Computed values

Compound & Space group & Case & Method & Remark & Result \\
\hline
rhombohedral InGa$_4$PSb$_4$ & R3m & - & BLYP & doubtful: it includes the strain energy of another functional's geometry & formation energy per atom -0.1 eV/atom \\
monoclinic ScBiSe$_3$ & P2$_1$/m & (010) facet, 3.9 Å film & HSE06 & - & calculated minimum direct band gap 2.593 eV \\